Calculated properties

Task: estimate the r2SCAN+rVV10 result for RbCdCl₃ (space group #62).
Answer: modulus of rigidity 12.3 GPa, elastic modulus 31.8 GPa, ν 0.29, ρ 3.80 g/cm³, incompressibility K 25.1 GPa and universal anisotropy index (5G_V/G_R + K_V/K_R − 6) 0.51

Task: estimate the r2SCAN result for Ca₅CrN₅ (space group #12).
Answer: modulus of rigidity 33.6 GPa, elastic modulus 84.7 GPa, ν 0.26, ρ 2.70 g/cm³, incompressibility K 58.2 GPa and universal anisotropy index (5G_V/G_R + K_V/K_R − 6) 0.53

Task: estimate the r2SCAN+rVV10 result for C₈H₁₆CuN₈Pt (space group #2).
Answer: modulus of rigidity 6.7 GPa, elastic modulus 17.2 GPa, ν 0.29, ρ 2.46 g/cm³, incompressibility K 13.2 GPa and universal anisotropy index (5G_V/G_R + K_V/K_R − 6) 2.5

Task: estimate the r2SCAN+rVV10 result for La₂GaP (space group #63).
Answer: modulus of rigidity 33.9 GPa, elastic modulus 86.3 GPa, ν 0.27, ρ 5.55 g/cm³, incompressibility K 63.4 GPa and universal anisotropy index (5G_V/G_R + K_V/K_R − 6) 0.61

Task: estimate the r2SCAN result for VAgSb (space group P4/nmm).
Answer: modulus of rigidity 25.2 GPa, elastic modulus 67.7 GPa, ν 0.35, ρ 7.56 g/cm³, incompressibility K 73.5 GPa and universal anisotropy index (5G_V/G_R + K_V/K_R − 6) 2.4

Q: What does r2SCAN+rVV10 give for La₃Bi₂Sb (space group #71)?
A: The modulus of rigidity is 31.6 GPa, the elastic modulus is 79.4 GPa, the ν is 0.26, the ρ is 7.39 g/cm³, the incompressibility K is 54.4 GPa and the universal anisotropy index (5G_V/G_R + K_V/K_R − 6) is 1.6.

Q: What does r2SCAN+rVV10 give for C₁₀H₂₆O₆P₂Sn (space group #2)?
A: The modulus of rigidity is 6.0 GPa, the elastic modulus is 15.4 GPa, the ν is 0.27, the ρ is 1.73 g/cm³, the incompressibility K is 10.4 GPa and the universal anisotropy index (5G_V/G_R + K_V/K_R − 6) is 3.9.

Task: estimate the r2SCAN result for CuGaSnS₄ (space group #82).
Answer: modulus of rigidity 25.9 GPa, elastic modulus 65.2 GPa, ν 0.26, ρ 4.10 g/cm³, incompressibility K 44.7 GPa and universal anisotropy index (5G_V/G_R + K_V/K_R − 6) 0.92

Q: What does r2SCAN give for CaAu₂Ga₂ (space group #139)?
A: The modulus of rigidity is 17.0 GPa, the elastic modulus is 47.6 GPa, the ν is 0.40, the ρ is 9.30 g/cm³, the incompressibility K is 78.1 GPa and the universal anisotropy index (5G_V/G_R + K_V/K_R − 6) is 0.82.

Q: What does r2SCAN+rVV10 give for CH₆MnN₁₀ (space group #14)?
A: The modulus of rigidity is 10.3 GPa, the elastic modulus is 26.7 GPa, the ν is 0.30, the ρ is 1.89 g/cm³, the incompressibility K is 21.3 GPa and the universal anisotropy index (5G_V/G_R + K_V/K_R − 6) is 0.70.

Task: estimate the r2SCAN result for Sc₃AsP₂ (space group #164).
Answer: modulus of rigidity 66.3 GPa, elastic modulus 162 GPa, ν 0.23, ρ 3.89 g/cm³, incompressibility K 98.8 GPa and universal anisotropy index (5G_V/G_R + K_V/K_R − 6) 0.33

Q: What does r2SCAN give for Al2(B3O7)(OH) (space group Pnma)?
A: The modulus of rigidity is 23.0 GPa, the elastic modulus is 58.3 GPa, the ν is 0.27, the ρ is 2.04 g/cm³, the incompressibility K is 27.2 GPa and the universal anisotropy index (5G_V/G_R + K_V/K_R − 6) is 17.

Task: estimate the r2SCAN result for Ba₃CdTa₂O₉ (space group #164).
Answer: modulus of rigidity 73.8 GPa, elastic modulus 190 GPa, ν 0.28, ρ 7.84 g/cm³, incompressibility K 146 GPa and universal anisotropy index (5G_V/G_R + K_V/K_R − 6) 0.01

Q: What does r2SCAN give for Mg₄NiSn (space group #71)?
A: The modulus of rigidity is 16.5 GPa, the elastic modulus is 44.7 GPa, the ν is 0.35, the ρ is 3.73 g/cm³, the incompressibility K is 49.4 GPa and the universal anisotropy index (5G_V/G_R + K_V/K_R − 6) is 4.7.

Task: estimate the r2SCAN result for Ti2Mo2Ru (space group I4/mmm).
Answer: modulus of rigidity 108 GPa, elastic modulus 278 GPa, ν 0.29, ρ 8.51 g/cm³, incompressibility K 216 GPa and universal anisotropy index (5G_V/G_R + K_V/K_R − 6) 0.34

Task: estimate the r2SCAN+rVV10 result for Ca₃SbP (space group #62).
Answer: modulus of rigidity 22.7 GPa, elastic modulus 57.9 GPa, ν 0.27, ρ 2.99 g/cm³, incompressibility K 42.7 GPa and universal anisotropy index (5G_V/G_R + K_V/K_R − 6) 0.15